Calculated properties

At the r²SCAN+rVV10 level, the reaction NH3(g) → NH2* + H* (dissociative adsorption; NH2 goes to the Si atom and H to the C atom) at an atom of a step's edge and a top atom bonded to it (bare C and bare Si) on otherwise hydrogen-terminated 4H-SiC(0001) surface with steps one bilayer high (lateral cell area of 2.62 nm²) (remark: this method missed its lab check on barriers) shows an Ea from the adsorbed state of 0.72 eV, an apparent barrier referenced to separated reactants of -1.15 eV and a reverse barrier height Eb,rev of 2.41 eV.
At the HSE06 + one-dimensional multiphonon theory level, a N_i center in monoclinic Ga2O3 (total magnetic moment 0 μB for q = +3 and 1 μB for q = +2, metastable configuration at q = +3) (remark: the same atoms are lower as another defect; from an extrapolated curve; other routes probably dominate; depends on where the coupling is taken; such values missed their lab check badly, and real capture can be far faster) shows a direct multiphonon-emission cross section for conduction-band electron capture at room temperature, q = +3 of 5.4e-17 cm², a direct multiphonon-emission cross section for conduction-band electron capture at 150 K, q = +3 of 1.7e-17 cm², a direct multiphonon-emission cross section for conduction-band electron capture at 450 K, q = +3 of 1.6e-16 cm², an electron capture coefficient Cn at room temperature by direct multiphonon capture, initial charge state +3 of 1.2e-09 cm³/s and an activation energy of the electron capture cross-section near 300 K, charge state +3 of 0.07 eV.
According to PBE0-D3(BJ)/SMD//B3LYP-D4, Hf–O bond cleavage in Hf(OH)3-OHf(OH)3 (a cluster model of HfO2) by OH⁻ in aqueous solution (no further explicit waters, etchant at 1 mol/L, hydrolysis) (remark: this method missed its lab check; the change with temperature is unreliable; the metal has fewer neighbors than in many solids, so may react far more easily than its film; the metal may hold too few waters; with so few waters the separated reactants lie too high, so the etchant seems too reactive; ωB97M-V's barriers on metals are below measured ones; forms with a further bridge, which can be much lower, were left out) has a log10 of the per-bond transition state theory rate in s⁻¹ at 80 °C in 1 M etchant of -0.5.
At the HSE level, the Lu-Pd-Ga compound Lu4PdGa12 (space group Im-3m) (after r2SCAN structural relaxation) shows a Fermi velocity averaged over the Fermi surface of 8.10 ×10⁵ m/s.
According to transition-state theory on RPBE with r²SCAN+rVV10's prefactor, a single Pt adatom on a pseudomorphic Pt monolayer on Ru(0001) (remark: not checked against measurements; the added element's arrangement is assumed; only a scale, as the barrier is under 3 kT) has a per-path rate constant for hopping in the lowest-barrier direction at 400 °C of 8.9e+10 s⁻¹.
According to rev-vdW-DF2 on r²SCAN+rVV10 geometries, one Nb atom on free-standing pristine monolayer 1H-WS2 (remark: not checked against measurements; a trap on the path costs more to leave; assumes that the spin changes freely) has an Eb for penetration through the sheet, from the landing site of 2.78 eV.
According to transition-state theory on optB88-vdW//r²SCAN+rVV10, the reaction [C11H19O2]* + HfCp(NMe2)3 → NMe2* + [C11H19O2]Hf(C5H5)(NMe2)2* (HfCp(NMe2)3 = (cyclopentadienyl)tris(dimethylamido)hafnium) at a full inhibitor layer of 2,2,6,6-tetramethyl-3,5-heptanedione (enol) (bound by Hthd → C11H19O2* + ½ H2; 1.3 per nm²) on bare (110) face of tungsten (lateral cell area 1.48 nm², under 10 Pa of gas) (remark: not checked against measurements; from a constrained structure, not a true saddle; with estimated vibrations) has a log10 of the first-order rate constant for reaction of the adsorbed species, in s⁻¹, at 250 °C of -51.4.
At the transition-state theory on r²SCAN+rVV10 level, the reaction N-H* + Ru(EtCp)(NC4H4) → N-Ru(EtCp)* + pyrrole (Ru(EtCp)(NC4H4) = (ethylcyclopentadienyl)(pyrrolyl)ruthenium) at a full inhibitor layer of acetic acid (bound by AcOH + NH2* → C2H3O2* + NH3; 4.3 per nm²), less one molecule per cell, on NH2/NH-terminated amorphous Si3N4 (4.3 NH2/nm², 4.3 NH/nm²) (lateral cell area 1.16 nm², under 10 Pa of gas) (remark: not checked against measurements; its edge-sharing tetrahedra may be unusually reactive; one patch of a glass that a learned potential made; the slab has a lower form; with estimated vibrations) shows an Arrhenius parameter Ea for the rate constant from the adsorbed state at 250 °C of 1.99 eV, a log10(A / s⁻¹) for the reaction from the adsorbed state at 250 °C of 12.2, a log10 of the first-order rate constant for reaction of the adsorbed species, in s⁻¹, at 250 °C of -7.0, a log10 of the backward rate constant (s⁻¹) at 250 °C of 12.9, a kB T² d ln k_des/dT for the gaseous product at 250 °C of 1.01 eV and a log₁₀ of the Arrhenius prefactor for desorption of the gaseous reaction product, in s⁻¹, at 250 °C of 18.7.
According to transition-state theory on r²SCAN+rVV10, the reaction MoCl5 → MoCl4* + Cl* at a full inhibitor layer of 3-hexyne (bound by hexyne + H* → C6H11*; 2.7 per nm²) on a-MoO3 with 4.1 OH/nm² (Mo native oxide model) (lateral cell area 1.46 nm², under 10 Pa of gas) (remark: not checked against measurements; a product has no bond to the surface, and might desorb; a surface atom is drawn up, over an unknown barrier; an unconfirmed saddle; may be too low, as electrons probably enter the slab's coarsely sampled conduction band; one patch of a glass that a learned potential made; with estimated vibrations) has a log10 of the backward rate constant (s⁻¹) at 400 °C of 7.6.
According to rev-vdW-DF2, the reaction CCC* → C2* + C* on Si-terminated ZrSi2(021) (axes c < a < b) (remark: the surface itself rearranges) has a carbon–carbon distance in the transition structure (bond being broken) of 1.91 Å, an abs(ν_imag) at the TS, rigid slab of 297 cm-1, a q_Bader(ads) at the TS of -3.93 e and a zero-point energy contribution to the forward activation barrier of -0.08 eV.
At the GGA-PBEsol level, a Co_Al center in Ni-Al compound Ni2Al3 (space group P-3m1) (Al(2d) site) (remark: not checked against measurements) shows a formation energy above that of the most favorable Co site, at the Ni-rich extreme where the formation energy of a native defect falls to zero of 2.00 eV, a formation energy above that of the most favorable Co site, at the Al-rich extreme where the formation energy of a native defect falls to zero of 3.38 eV and a formation energy relative to the most stable Co site, at the midpoint of the chemical potential range of 2.61 eV.
According to harmonic transition-state theory on RPBE//rev-vdW-DF2, the reaction Al(C2H5)2* + NiCl2* → Al(C2H5)2Cl* + NiCl* on Al/Ni-terminated NiAl(110) (remark: the saddle is only one stage's, and another may be higher; DFT didn't follow the whole path) has a log₁₀(k1/s⁻¹), forward step, per site with θ = 1 for each adsorbed reactant, T = 200 °C of 6.1, a log₁₀(k1/s⁻¹), forward step, per site with θ = 1 for each adsorbed reactant, T = 300 °C of 7.1, a log₁₀(k1/s⁻¹), forward step, per site with θ = 1 for each adsorbed reactant, T = 400 °C of 7.8 and a log10 of the backward rate constant in site⁻¹ s⁻¹ at 300 °C and unit coverages of 7.8.
At the HSE level, a Ca_Al center in wurtzite AlN (remark: a lower state may be missing; a further charge may be stable; not checked against measurements) shows a highest stable charge state of 1 e and a minimum stable charge q_min of -1 e.
According to r²SCAN, interstitial Rh in amorphous Ti37Al27C36 (largest-void insertion with ionic relaxation, mean of the per-site values) (remark: this method missed its lab check; a learned potential made the glass; other atoms move most in some hops; some hops don't start from their lowest state; single hops understate the barrier to diffusion) has a lowest single-hop migration barrier of 0.75 eV and a dissolution energy at the saddle point of the lowest-barrier hop, relative to bulk Rh of -0.70 eV.
At the harmonic transition-state theory on optB88-vdW//rev-vdW-DF2 level, the reaction Ir(EtCp)(CO)* → Ir(EtCp)* + CO* on Ir(111) (remark: the same calculation in rev-vdW-DF2 missed its lab check on barriers) shows a log10 of the forward rate constant in s⁻¹ at 200 °C of 12.1, a log10 of the forward rate constant in s⁻¹ at 300 °C of 12.2, a log10 of the forward rate constant in s⁻¹ at 400 °C of 12.3 and a log10 of the backward rate constant in site⁻¹ s⁻¹ at 300 °C and unit coverages of 8.9.
According to HSE06-D3(BJ)//r²SCAN+rVV10, the reaction Hf(acnac)* + 3 F* → Hf vacancy + HfF3(acnac)(g) (acnac = 4-iminopent-2-en-2-olate) at a top Hf atom (originally bonded to 6 F) on (100) facet of HfF4 (A = 1.52 nm² per surface cell) (remark: not checked against measurements) has a ΔE_des of the etch product of 4.14 eV.
According to a mean-field microkinetic model on optB88-vdW//rev-vdW-DF2 (worse than guessing on published processes), the RhCl3/purge/SiH3Cl/purge sequence for thermal RhSi ALD on MnP-structured RhSi(011) with Si termination (cell axes b < a < c) (doses: 10 Pa for 2 s then 100 Pa for 10 s, with 5 s purges) (remark: this model missed its lab check; growth from the precursor alone may be false; some by-products' volatility is assumed; saturation is unsure, as dense layers rebuild the surface; unlimited, CVD-like growth from an endless supply of gas) has a net GPC (Rh, 300 °C) of 700 atoms/nm², a net GPC (Si, 300 °C) of 940 atoms/nm², a net GPC (Rh, 400 °C) of 18000 atoms/nm² and a net GPC (Si, 400 °C) of 15000 atoms/nm².
At the rev-vdW-DF2 level, the band of the symmetric Ga-C stretch of CH3 bonded to Ga (mixed with the motion of the slab's own bonds; 2 modes per cell) at the reacting site after the step O-H* + GaMe3 → O-GaMe2* + CH4 on α-cristobalite SiO2(101) with 4.9 single silanols per nm² (1.6 nm² cell) (remark: such values missed their lab check in r2SCAN+rVV10; the product may have lower forms; less sure, as it couples to atoms that were held) shows an intensity-weighted average harmonic wavenumber of 545 cm-1.
At the optB88-vdW//rev-vdW-DF2 level, the reaction Nb(CH3)2* → Nb(CH2)(CH3)* + H* on Si-terminated NbSi2(10-12) (remark: the same calculation in rev-vdW-DF2 missed its lab check; a bond is so stretched that an adsorbate may be little more than its pieces) shows an energy barrier for the surface reaction from the adsorbed initial state of 0.91 eV.
At the scalar-relativistic ωB97M-V level, a two-atom system of uncharged S and Hg in free space (lowest electronic state found, relative to the separated-atom limit) (remark: not checked against measurements) shows a pair potential V(r) at r = 1.3 Å of 36.82 eV, a pair potential V(r) at r = 1.4 Å of 23.41 eV, a pair potential V(r) at r = 1.5 Å of 14.54 eV, a pair potential V(r) at r = 1.6 Å of 8.682 eV, a pair potential V(r) at r = 1.8 Å of 2.442 eV and a pair potential V(r) at r = 2 Å of 0.095 eV.
According to LAK on r²SCAN geometries, an O atom (bonded to 4 In at 2.13 to 2.29 Å) in amorphous multicomponent oxide with In, Ga and Zn cations in a mole ratio of 5:1:6 (melt-quench model no. 4, without defects) (remark: such values missed their lab check; a learned potential made the glass) has a nuclear quadrupole coupling constant C_Q of ¹⁷O of 3.46 MHz.
At the ωB97M-V//ωB97X-D3(BJ) level, the fragmentation of gaseous Pt(PF3)2 into Pt(PF3) and PF3⁻ upon electron capture (remark: not checked against measurements) shows a thermodynamic threshold energy at 0 K of 2.17 eV.
According to r²SCAN, a Zn_i center in titanium silicide Ti5Si3 (space group P63/mcm) has a magnetic moment on the Zn atom of 0.03 Bohr magnetons, a defect relaxation volume of 14.2 Å3, a minimum Zn-Ti distance of 2.47 Å and a minimum Zn-Si distance of 3.16 Å.
At the RPBE//rev-vdW-DF2 level, the (10-10) surface of Pd2Si (space group P-62m) (outer planes as cut: Pd/Si/Pd/Pd2Si at depths of 0.0/0.3/0.7/2.2 Å) (remark: not checked against measurements) shows a surface energy of 1.18 J m⁻².
According to harmonic transition-state theory on RPBE//rev-vdW-DF2, the elementary step C2H6* → C2H5* + H* on Si-terminated MoSi2(10-11) (hexagonal phase) (remark: the reactant is unbound in this method, so this means little) has a log10 of the forward rate constant in s⁻¹ at 200 °C of -6.6, a log10 of the forward rate constant in s⁻¹ at 300 °C of -3.6 and a log10 of the forward rate constant in s⁻¹ at 400 °C of -1.4.
At the r²SCAN-D4//ωB97X-D3(BJ) level, gaseous SiCl2(OH) (name: dichloro(hydroxo)silicon) (remark: not checked against measurements) shows a VIE of 8.91 eV, an IE_ad of 7.63 eV, a vertical electron affinity of 1.22 eV, an EA (adiabatic) of 2.33 eV and a vertical detachment energy of the anion of 3.32 eV.
According to LAK on r²SCAN geometries, an O atom (bonded to 2 In, 1 Ga and 1 Zn at 1.92 to 2.23 Å) in amorphous multicomponent oxide with In, Ga and Zn cations in a mole ratio of 2:1:2 (melt-quench model no. 3, without defects) (remark: such values missed their lab check; a learned potential made the glass; the sign means little, as η is near 1) has a nuclear quadrupole coupling constant C_Q of ¹⁷O of 1.75 MHz.
At the GGA-PBEsol level, charge-compensated La/Gd co-doped polar orthorhombic HfO2 (Pca2_1) with La on 6.25% and Gd on 6.25% of cation sites and vacancies on 3.12% of O sites (no applied stress, one SQS realization with cell contents Hf28La2Gd2O62) shows an average low-frequency dielectric constant at constant strain of 24.8, a static relative permittivity εr along the long axis a at constant strain of 21.1, a static dielectric constant along b at fixed strain of 25.4 and a static relative permittivity εr along the polar c-axis at constant strain of 28.0.
According to scalar-relativistic ωB97M-V, an isolated pair of neutral Cu and Bi atoms (lowest electronic state found, head-on collision, by centre-of-mass energy) (remark: not checked against measurements) has a r_min(E = 300 eV) of 0.915 Å, a r_min(E = 1000 eV) of 0.676 Å and a r_min(E = 3000 eV) of 0.4973 Å.
At the HSE level, wurtzite AlN co-doped with Be (12.5% of cation sites) and Ti (12.5% of cation sites) (no applied stress, one SQS realization with cell contents Al36Be6Ti6N48) shows a c-axis longitudinal speed of sound under open-circuit conditions of 9.84 km/s.
According to GGA-PBEsol, wurtzite AlN co-doped with Sr (12.5% of cation sites) and Zr (12.5% of cation sites) (no applied stress, one SQS realization with cell contents Al36Sr6Zr6N48) (remark: the same calculation in r2SCAN+rVV10 missed its lab check) has a high-frequency relative permittivity ε∞ perpendicular to c of 5.57 and an optical dielectric constant along the c-axis of 5.76.
At the ωB97M-V/SMD//B3LYP-D4 level, the first transition state in the aqueous cleavage of the Si-Si bond of SiH(OH)-SiH2 in the ring SiH(OH)(SiH2)4 (a cluster model of amorphous silicon) by water (3 further explicit waters, in pure water, direct path with no adduct; at this point: Si-O forms, Si-Si breaks and H transfer) shows a Si–Si(leaving group) Wiberg bond index of 0.32, a charge of the central Si in Knizia's intrinsic atomic orbital scheme of 1.10 e, an IAO partial charge of the leaving silicon atom of -0.26 e and a Wiberg bond order of the Si–O bond being formed of 0.61.